DFT results

Task: estimate the RPBE result for B1 hafnium(III) nitride (uniaxial strain ε = -3% along [001]).
Answer: mean density of states in a window of roughly ±0.2 eV centred on EF 0.301 states/eV per atom, ⟨vF⟩ 10.82 10⁵ m/s, strain-induced change in total energy 17.86 meV per atom and σ (uniaxial, tension positive) -17.24 GPa

Q: What does r2SCAN meta-GGA give for δ-Pd2Al3?
A: The mean density of states in a window of roughly ±0.2 eV centred on EF is 0.212 states/eV per atom.

Task: estimate the DFT (PBEsol) result for rhombohedral Mo3Hf2C5 (R-3m) ((0001) in-plane biaxial strain of +1%).
Answer: mean density of states in a window of roughly ±0.2 eV centred on EF 0.481 states/eV per atom, strain-induced change in total energy 3.913 meV per atom and avg. in-plane stress (+ = tension) 5.335 GPa

Q: What does WC give for orthorhombic CuGe3Te4 (Cmmm) (under 8 GPa pressure)?
A: The mean density of states in a window of roughly ±0.2 eV centred on EF is 0.350 states/eV per atom.

Q: What does DFT (PBEsol) give for tetragonal LiRh2La2 (P4/mbm)?
A: The mean density of states in a window of roughly ±0.2 eV centred on EF is 0.762 states/eV per atom, the G_VRH is 15.38 GPa, the Young's modulus (Voigt–Reuss–Hill average) is 42.90 GPa, the C11 is 74.87 GPa, the C12 is 57.44 GPa and the C13 is 63.51 GPa.

Task: estimate the r2SCAN meta-GGA result for MoCo2B4 (Immm) (-1.5% biaxial strain in the (010) plane).
Answer: mean density of states in a window of roughly ±0.2 eV centred on EF 0.244 states/eV per atom

Task: estimate the DFT (PBE) result for Ni3Cu3Sn2 (Pm) (+3% shear strain between [010] and [001]).
Answer: mean density of states in a window of roughly ±0.2 eV centred on EF 0.489 states/eV per atom

Q: What does DFT-LDA give for bcc molybdenum?
A: The mean density of states in a window of roughly ±0.2 eV centred on EF is 0.619 states/eV per atom, the ⟨vF⟩ is 8.157 10⁵ m/s, the G_VRH is 128.7 GPa, the Young's modulus (Voigt–Reuss–Hill average) is 336.5 GPa, the C11 is 511.6 GPa and the C12 is 180.6 GPa.
When it is measured, the shear modulus is 126 GPa (bcc), the Young's modulus is 320 GPa (bcc, 293 K), the C11 is 455 GPa (single crystal) and the C12 is 176 GPa (bcc).

Q: What does PBE+D3(BJ) give for MoReS3Se (P3m1)?
A: The mean density of states in a window of roughly ±0.2 eV centred on EF is 0.489 states/eV per atom, the spin polarization ratio near the Fermi energy is 17.51 % and the largest local spin magnetic moment μ_spin is 0.422 μ_B.

Task: estimate the DFT (PBE) result for trigonal Pb2CGe (P3m1) (remark: doubtful).
Answer: mean density of states in a window of roughly ±0.2 eV centred on EF 0.294 states/eV per atom

Task: estimate the LAK result for tetragonal Pd4Se (P-42_1c) ((001) in-plane biaxial strain of +0.5%).
Answer: mean density of states in a window of roughly ±0.2 eV centred on EF 0.460 states/eV per atom

Q: What does r2SCAN+rVV10 give for tetragonal MoSr2O4 (I4/mmm) (under 6 GPa pressure)?
A: The mean density of states in a window of roughly ±0.2 eV centred on EF is 0.308 states/eV per atom.

Q: What does r2SCAN meta-GGA give for monoclinic Ni4ZrSrP4 (C2/m)?
A: The mean density of states in a window of roughly ±0.2 eV centred on EF is 0.309 states/eV per atom.

Task: estimate the DFT (PBEsol) result for NbNiSi (F-43m).
Answer: mean density of states in a window of roughly ±0.2 eV centred on EF 0.895 states/eV per atom and ⟨vF⟩ 3.240 10⁵ m/s

Task: estimate the DFT (PBEsol) result for tetragonal Al2CoRu (I4/mmm) (uniaxial strain ε = -1% along [100]).
Answer: mean density of states in a window of roughly ±0.2 eV centred on EF 0.511 states/eV per atom, strain-induced change in total energy 1.248 meV per atom and σ (uniaxial, tension positive) -3.149 GPa

Task: estimate the rSCAN result for tetragonal Pd2SrAs2 (I4/mmm).
Answer: mean density of states in a window of roughly ±0.2 eV centred on EF 0.378 states/eV per atom

Q: What does DFT (PBEsol) give for monoclinic Cu4NiCo3 (C2)?
A: The mean density of states in a window of roughly ±0.2 eV centred on EF is 1.043 states/eV per atom, the spin polarization ratio near the Fermi energy is -68.24 % and the largest local spin magnetic moment μ_spin is 1.574 μ_B.

Q: What does RPBE give for rhombohedral Ni4GeSi3 (R3) ((11-20) in-plane biaxial strain of -1%)?
A: The mean density of states in a window of roughly ±0.2 eV centred on EF is 0.373 states/eV per atom, the strain-induced change in total energy is 1.882 meV per atom and the avg. in-plane stress (+ = tension) is -2.370 GPa.

Task: estimate the r2SCAN+rVV10 result for cubic CaCNi3 (Pm-3m).
Answer: mean density of states in a window of roughly ±0.2 eV centred on EF 0.470 states/eV per atom, spin polarization ratio near the Fermi energy -14.10 % and largest local spin magnetic moment μ_spin 0.576 μ_B

Task: estimate the DFT (PBEsol) result for tetragonal Sn2LaCsS6 (P4/mmm).
Answer: mean density of states in a window of roughly ±0.2 eV centred on EF 0.173 states/eV per atom

Task: estimate the DFT (PBE) result for orthorhombic SnGa (Imm2) ((001) in-plane biaxial strain of +1%).
Answer: mean density of states in a window of roughly ±0.2 eV centred on EF 0.498 states/eV per atom, strain-induced change in total energy 0.994 meV per atom and avg. in-plane stress (+ = tension) 0.637 GPa

Q: What does rev-vdW-DF2 give for Mo3NbN4 (Pm-3m) (remark: doubtful)?
A: The mean density of states in a window of roughly ±0.2 eV centred on EF is 0.588 states/eV per atom.

Task: estimate the DFT (PBE) result for monoclinic AgAu (Pm).
Answer: mean density of states in a window of roughly ±0.2 eV centred on EF 0.256 states/eV per atom

Task: estimate the DFT-LDA result for orthorhombic Nb5C2N3 (Immm).
Answer: mean density of states in a window of roughly ±0.2 eV centred on EF 0.414 states/eV per atom